Simulation summary

r²SCAN+rVV10 predicts that cobalt cluster (n = 4) on a graphene support (most stable 3D or vertical isomer) has a shortest Co-Co distance within the cluster of 2.26 Å, a shortest distance to a surface C atom of 2.05 Å, a net Bader charge on the cluster of 1.03 e, a net Hirshfeld spin moment on the cluster of 6.9 μB and an adhesion energy against the free cluster frozen in this shape (positive if bound) of 1.87 eV.
r²SCAN+rVV10 predicts that Co5 cluster adsorbed on clean GaN(10-10) (most stable 3D or vertical isomer) has a shortest Co-Co distance within the cluster of 2.24 Å, a shortest distance to a surface N atom of 1.93 Å, a net Bader charge on the cluster of 1.04 e, a net Hirshfeld spin moment on the cluster of 10.6 μB and an adhesion energy against the free cluster frozen in this shape (positive if bound) of 8.16 eV.
r²SCAN+rVV10 gives a 2-atom Co cluster on monolayer 1T-SnS2 (lowest form found, including any reaction with the surface) (remark: it reacts with the surface, and a lower structure may well be missing) a shortest Co-Co distance within the cluster of 3.20 Å, a shortest distance to a surface S atom of 2.14 Å, a net Bader charge on the cluster of 0.94 e, a net Hirshfeld spin moment on the cluster of 0.0 μB and an adhesion energy against the free cluster frozen in this shape (positive if bound) of 7.40 eV.
r²SCAN+rVV10 predicts that a 2-atom Co cluster on monolayer 1T-PtSe2 (lowest flat-lying form) has a shortest Co-Co distance within the cluster of 2.38 Å, a shortest distance to a surface Se atom of 2.36 Å, a net Bader charge on the cluster of 0.82 e, a net Hirshfeld spin moment on the cluster of 3.8 μB and an adhesion energy against the free cluster frozen in this shape (positive if bound) of 2.99 eV.
r²SCAN+rVV10 predicts that a 6-atom Co cluster on monolayer h-BN (lowest heaped or upright form) has a shortest Co-Co distance within the cluster of 2.26 Å, a shortest distance to a surface N atom of 2.07 Å, a net Bader charge on the cluster of 0.40 e, a net Hirshfeld spin moment on the cluster of 12.3 μB and an adhesion energy against the free cluster frozen in this shape (positive if bound) of 1.26 eV.
r²SCAN+rVV10 gives a 3-atom Co cluster on TiN(111), with a full layer of F in the places of the next N (lowest heaped or upright form) (remark: an idealized termination) a shortest Co-Co distance within the cluster of 2.22 Å, a shortest distance to a surface F atom of 2.01 Å, a net Bader charge on the cluster of 0.82 e, a net Hirshfeld spin moment on the cluster of 5.9 μB and an adhesion energy against the free cluster frozen in this shape (positive if bound) of 0.83 eV.
PBEsol predicts that a 5-atom Co cluster on θ-TaN(0001) with a full layer of NH in the sites of the next N (energetically best arrangement flat on the substrate) (remark: an idealized termination; the flat form isn't level) has a shortest Co-Co distance within the cluster of 2.21 Å, a shortest distance to a surface N atom of 1.86 Å, a net Bader charge on the cluster of 1.62 e, a net Hirshfeld spin moment on the cluster of 9.5 μB and an adhesion energy against the free cluster frozen in this shape (positive if bound) of 5.15 eV.
r²SCAN+rVV10 gives the Co_3 cluster on H-terminated 4H-SiC(0001) (one H per top-layer Si atom) (most stable structure found, including reactions with the surface) (remark: it reacts with the surface, and a lower structure may well be missing) a shortest Co-Co distance within the cluster of 2.57 Å, a shortest distance to a surface H atom of 1.74 Å, a net Bader charge on the cluster of 0.33 e, a net Hirshfeld spin moment on the cluster of 3.1 μB and an adhesion energy against the free cluster frozen in this shape (positive if bound) of 4.99 eV.
r²SCAN+rVV10 gives Co4 cluster adsorbed on clean TiC(100) (most stable 3D or vertical isomer) a shortest Co-Co distance within the cluster of 2.28 Å, a shortest distance to a surface C atom of 1.80 Å, a net Bader charge on the cluster of 0.40 e, a net Hirshfeld spin moment on the cluster of 7.5 μB and an adhesion energy against the free cluster frozen in this shape (positive if bound) of 7.51 eV.
r²SCAN+rVV10 predicts that Co5 cluster adsorbed on clean TaC(100) (energetically best arrangement flat on the substrate) has a shortest Co-Co distance within the cluster of 2.34 Å, a shortest distance to a surface C atom of 1.84 Å, a net Bader charge on the cluster of 0.10 e, a net Hirshfeld spin moment on the cluster of 9.3 μB and an adhesion energy against the free cluster frozen in this shape (positive if bound) of 11.36 eV.
r²SCAN+rVV10 predicts that the clean W-terminated WC(0001) surface with an adsorbed Co_6 cluster (energetically best arrangement flat on the substrate) has a shortest Co-Co distance within the cluster of 2.54 Å, a shortest distance to a surface W atom of 2.42 Å, a net Bader charge on the cluster of -1.30 e, a net Hirshfeld spin moment on the cluster of 10.2 μB and an adhesion energy against the free cluster frozen in this shape (positive if bound) of 16.57 eV.
r²SCAN+rVV10 gives a supported Co_4 cluster on a single layer of WSe2 (energetically best arrangement flat on the substrate) (remark: the flat form isn't level) a shortest Co-Co distance within the cluster of 2.22 Å, a shortest distance to a surface Se atom of 2.25 Å, a net Bader charge on the cluster of 0.63 e, a net Hirshfeld spin moment on the cluster of 8.0 μB and an adhesion energy against the free cluster frozen in this shape (positive if bound) of 2.58 eV.